r2SCAN + a Boltzmann size-effect model predicts that o-RuScSi (averaged over orientations, single crystal with fully diffuse surfaces) (remark: not checked against measurements; its bulk resistivity comes from a calculation that missed its lab check) has a thin-film resistivity at 295 K and 5 nm thickness of 97.9 micro-ohm cm, a thin-film resistivity at 295 K and 10 nm thickness of 89.5 micro-ohm cm, a thin-film resistivity at 295 K and 20 nm thickness of 85.6 micro-ohm cm and a thin-film resistivity at 295 K and 50 nm thickness of 83.4 micro-ohm cm.
HSE06 on r2SCAN geometries gives the perfect basal screw dislocation in InN (space group P63mc) (Burgers vector 1/3⟨11-20⟩, line along ⟨11-20⟩, core structure: shuffle set, in the middle of a six-membered ring, dipole array with cores 17 Å apart) (remark: not checked against measurements; the cell has little or no gap, so it may not be converged) an E/L (core + elastic) of 0.945 eV/Å.
HSE06 on r2SCAN geometries predicts that an O atom (neighbours Ga at 1.87 Å (which has 3 O), In at 2.17 Å (6 O), In at 2.21 Å (6 O); 2.49 Å from the defect) at an O vacancy (charge +1; the missing O was bonded to 1 In and 2 Ga; nearest metals Ga at 1.8 Å, Ga at 2.0 Å, In at 2.3 Å, In at 3.3 Å and Ga at 3.5 Å) in amorphous oxide of In and Ga in the atomic ratio 1:2 (remark: a learned potential made the glass; it may ionize in a larger cell; this form is never the stable one in HSE06) has a s contribution to the local spin moment in the PAW sphere of 0.010 electrons and a spin-up minus spin-down p occupancy of the atom's PAW sphere of 0.067 electrons.
harmonic transition-state theory on rev-vdW-DF2 gives the formation of CN* and C* from CCN* on the Si-terminated (011) facet of RhSi in the MnP structure (axis convention b < a < c) (remark: this method missed its lab check on barriers) a log10 of the rate constant of the forward reaction in s⁻¹ at 200 °C of -6.9, a log10 of the rate constant of the forward reaction in s⁻¹ at 300 °C of -3.5, a log10 of the rate constant of the forward reaction in s⁻¹ at 400 °C of -1.0 and a log10 of the site-normalized backward rate constant in s⁻¹ at unit coverages, 300 °C of 1.1.
LAK on r2SCAN geometries gives an In atom (bonded to 6 O; to 5 O without the defect; 2.93 Å from the defect) at an O vacancy (charge +2; the missing O was bonded to 2 In and 2 Zn; nearest metals Zn at 1.8 Å, In at 2.3 Å, Zn at 2.9 Å, In at 2.9 Å and Zn at 3.2 Å) in a-InGaZnO (In:Ga:Zn = 2:1:2) (remark: such values missed their lab check, which had only other elements; a learned potential made the glass) a ¹¹⁵In quadrupolar coupling constant C_Q of 229 MHz.
optB88-vdW//rev-vdW-DF2 gives Cu(P(CH3)3)(acac) adsorbed on Cu(111) (acac: acetylacetonate) (remark: the same calculation in rev-vdW-DF2 missed its lab check) an adsorption energy E_ads (negative = bound) of -2.01 eV and a reaction energy of formation from solid copper and the gases CH₄, H₂O, PH₃ and H₂ of 4.81 eV.
r2SCAN+rVV10 gives the etch step (*NH)2(*O)SiF + HF(g) + H2O(g) → (*NH)(*O)SiF2···*NH2 + H2O(g) (HF adding across the Si-N back bond, with H2O as the proton's relay; NH in place of two of the site's O neighbours) on α-cristobalite SiO2(101) with 4.9 single silanols per nm² (1.63 nm² cell) (remark: not checked against measurements; a better way to the gas may need less) an energy of the desorbed gaseous product relative to its adsorbed state of 0.60 eV.
HSE06 on r2SCAN geometries gives an O atom (bonded to 3 In and 1 Zn; 2.84 Å from the defect) at an O vacancy (charge +2; the missing O was bonded to 1 In and 3 Zn; nearest metals Zn at 2.3 Å, Zn at 2.3 Å, Zn at 2.5 Å, In at 2.5 Å and Zn at 3.0 Å) in amorphous oxide of In and Zn in the atomic ratio 1:1 (remark: such values missed their lab check; a learned potential made the glass) a ¹⁷O quadrupole coupling C_Q (eQV_zz/h) of 2.90 MHz.